First-principles data

gas-phase reaction ReCl2 → ReCl + Cl
functional: PBE0-D3(BJ)
Re-Cl distance to the leaving ligand in the reactant: 2.277 Å
total Wiberg-Mayer bond order to the leaving ligand: 0.78
relaxed force constant of the bond that breaks: 254 N/m
Bader charge on the leaving ligand in the reactant: -0.58 e
electronic dissociation energy to unrelaxed fragments: 488 kJ/mol